[a mean-field microkinetic model on RPBE//rev-vdW-DF2 (worse than guessing on published processes)] thermal ALD of NiSi2 on Si-terminated NiSi2(111) from NiCp(NO), then SiH2Cl2, doses: 10 Pa for 2 s then 100 Pa for 10 s, with 5 s purges (remark: this model missed its lab check; growth from the precursor alone may be false; the model has no sink for the precursor's carbon, so any that stays limits growth; some by-products' volatility is assumed; saturation is unsure, as dense layers rebuild the surface; no growth of NiSi2; that may be false, as this functional puts deposition too far uphill): net Ni growth per cycle (100 °C) = 0.00 atoms/nm², net Si growth per cycle (100 °C) = 0.00 atoms/nm²
[a mean-field microkinetic model on r2SCAN+rVV10//rev-vdW-DF2 (worse than guessing on published processes)] thermal ALD of Ni2Si on Ni-terminated δ-Ni2Si(100) (axes b < a < c) from Ni(Me-amd)2, then SiH4, then H2, doses: 10 Pa for 2 s then 100 Pa for 10 s then 100 Pa for 10 s, with 5 s purges, Me-amd: N,N'-dimethylacetamidinate (remark: this model missed its lab check; growth from the precursor alone may be false; the precursor already loosens a ligand as it lands; the model has no sink for the precursor's carbon, so any that stays limits growth; saturation is unsure, as dense layers rebuild the surface; unlimited, CVD-like growth from an endless supply of gas, off the film's composition, with solid Si3N4 favoured): net Ni growth per cycle (200 °C) = 15000 atoms/nm², net Si growth per cycle (200 °C) = 31000 atoms/nm²
[a mean-field microkinetic model on RPBE//rev-vdW-DF2 (worse than guessing on published processes)] NiSi thermal ALD with alternating Ni(PF3)4 and SiH2I2 pulses, Ni(PF3)4 first, on NiSi(111) with mixed Ni–Si termination, doses: 10 Pa for 2 s then 100 Pa for 10 s, with 5 s purges (remark: this model missed its lab check; no growth of NiSi; that may be false, as this functional puts deposition too far uphill; not yet steady): net Ni growth per cycle (100 °C) = 0.00 atoms/nm², net Si growth per cycle (100 °C) = 0.00 atoms/nm², net Ni growth per cycle (300 °C) = 0.0060 atoms/nm², net Si growth per cycle (300 °C) = 0.0074 atoms/nm², net Ni growth per cycle (400 °C) = 0.00 atoms/nm², net Si growth per cycle (400 °C) = 0.044 atoms/nm²